DFT results

* TiSi2 (Fddd), C54 structure, axes b < a < c, in biaxial tension in (100), equal strains in the plane, free along its normal: r2SCAN Ti-Si bond length (most elongated bond) under a biaxial strain of 0% 2.545 Å, Ti-Si bond length (most elongated bond) under a biaxial strain of 0.8% 2.564 Å, Ti-Si bond length (most elongated bond) under a biaxial strain of 2% 2.592 Å, Ti-Si bond length (most elongated bond) under a biaxial strain of 4% 2.640 Å, Ti-Si bond length (most elongated bond) under a biaxial strain of 6% 2.687 Å, Ti-Si bond length (most elongated bond) under a biaxial strain of 8% 2.735 Å